According to r²SCAN with the gap of HSE06, with independent particles, triclinic K4ZnW3O12 in P-1 (gap: HSE06, wavelength: 633, height: 127) has a highest principal refractive index at 633 nm of 1.76.
At the r²SCAN with the gap of HSE06, with independent particles level, behierite (TaBO4) shows a highest principal refractive index at 633 nm of 2.17.
According to r²SCAN with the gap of HSE06, with independent particles, monoclinic Zr3TiSn4O12 in Pm has a highest principal refractive index at 633 nm of 2.44.
At the r²SCAN with the gap of HSE06, with independent particles level, orthorhombic Sr2LaTa3O11 in Immm shows a highest principal refractive index at 633 nm of 2.05.
At the r²SCAN with the gap of HSE06, with independent particles level, monoclinic Pb4Zr3TiO12 in Pm shows a highest principal refractive index at 633 nm of 2.41.
At the r²SCAN with the gap of HSE06, with independent particles level, Pb4Hf3TiO12 in Pm shows a highest principal refractive index at 633 nm of 2.40.